DFT results

Calculations on the gas-phase ion-pair formation e⁻ + SnCl2(NH2)2 → SnCl(NH2)2⁺ + Cl⁻ + e⁻ with CCSD(T)//ωB97X-D3(BJ) (remark: not checked against measurements) yield a thermodynamic threshold (T = 0 K) of 7.57 eV.
With PBE0-D3(BJ)//ωB97X-D3(BJ), we obtain for the gas-phase ion-pair formation e⁻ + Ir(Me-amd)(cod) → Ir(cod)⁺ + Me-amd⁻ + e⁻ (Me-amd: N,N'-dimethylacetamidinato, cod: 1,5-cyclooctadiene) (remark: not checked against measurements) a thermodynamic threshold (T = 0 K) of 8.95 eV.
Calculations on the gas-phase dissociative ionization e⁻ + SiMe3(O2CH) → SiMe2(O2CH)⁺ + CH3 + 2 e⁻ with CCSD(T)//ωB97X-D3(BJ) (remark: not checked against measurements) yield a thermodynamic threshold (T = 0 K) of 9.68 eV.
Calculations on the gas-phase dissociative ionization e⁻ + Sn(vinyl)2 → Sn(vinyl) + C2H3⁺ + 2 e⁻ with ωB97M-V//ωB97X-D3(BJ) (remark: not checked against measurements) yield a thermodynamic threshold (T = 0 K) of 11.25 eV.
With r2SCAN-D4//ωB97X-D3(BJ), we obtain for the gas-phase dissociative ionization e⁻ + SiF2(SMe) → SiF2⁺ + SMe + 2 e⁻ (remark: not checked against measurements) a thermodynamic threshold (T = 0 K) of 12.35 eV.
Calculations on the fragmentation of an isolated SiF(NH2) molecule into SiF⁻ and NH2 upon electron attachment with CCSD(T)//ωB97X-D3(BJ) (remark: not checked against measurements) yield a thermodynamic threshold (T = 0 K) of 3.80 eV.
With PBE0-D3(BJ)//ωB97X-D3(BJ), we obtain for the gas-phase dissociative electron attachment e⁻ + FeCpH(CO)2 → FeCp(CO)2 + H⁻ (remark: not checked against measurements) a thermodynamic threshold (T = 0 K) of 1.89 eV.
With ωB97M-V//ωB97X-D3(BJ), we obtain for the gas-phase ion-pair formation e⁻ + InMe3(SMe2) → InMe3⁻ + Me2S⁺ + e⁻ (remark: not checked against measurements) a thermodynamic threshold (T = 0 K) of 8.91 eV.
With B2GP-PLYP-D3(BJ)//ωB97X-D3(BJ), we obtain for electron-impact dissociative attachment of CF2ClCF2Cl gas forming CF2ClCFCl and F⁻ (parent molecule: 1,2-dichlorotetrafluoroethane) (remark: not checked against measurements) a thermodynamic threshold (T = 0 K) of 1.45 eV.
With CCSD(T)//ωB97X-D3(BJ), we obtain for the gas-phase dissociative electron attachment e⁻ + Ti(NH2)(NMe2) → Ti(NMe2)⁻ + NH2 (remark: not checked against measurements; a structure keeps a stray imaginary mode) a thermodynamic threshold (T = 0 K) of 3.38 eV.
Calculations on the gas-phase dissociative ionization e⁻ + Nb(vinyl)Cl4 → NbCl4⁺ + C2H3 + 2 e⁻ with ωB97M-V//ωB97X-D3(BJ) (remark: not checked against measurements) yield a thermodynamic threshold (T = 0 K) of 9.82 eV.
With r2SCAN-D4//ωB97X-D3(BJ), we obtain for the gas-phase dissociative ionization e⁻ + SiCl(OEt) → SiCl + OEt⁺ (rearranged) + 2 e⁻ (remark: not checked against measurements) a thermodynamic threshold (T = 0 K) of 10.97 eV.